Computed values

R3m phase of InGaZnO4 with germanium impurities occupying 6.25% of the gallium lattice sites (7.7×10²⁰ per cm³), crystalline, Ga and Zn in distinct layers, ordered neutral dopants, lattice constants fixed at pristine r2SCAN values, SOC neglected by r2SCAN meta-GGA (remark: the same calculation in HSE06 missed its lab check) → Fermi level above the valence band edge 2.696 eV, rise of the absorption edge 0.955 eV, optical effective mass of the electrons 0.387 m_e, unscreened plasma energy 1.65 eV
amorphous Ga-Zn-O with Ga:Zn = 2:1, Zn atom (bonded to 4 O at 1.88 to 2.02 Å), undefected host, quenched structure no. 1 by LAK on r2SCAN geometries (remark: such values missed their lab check; a learned potential made the glass) → quadrupole coupling C_Q of ⁶⁷Zn -22.0 MHz